At the r²SCAN level, V3Zn6Al2Ga [C2/m, no. 12] shows an average distance d_avg from Ga to the 12 nearest atoms of 2.689 angstrom and an average distance d_avg from Al to the 12 nearest atoms of 2.686 angstrom. According to r²SCAN, Ta2Ga5Co [C222, no. 21] has an average distance d_avg from Ga to the 12 nearest atoms of 2.791 angstrom.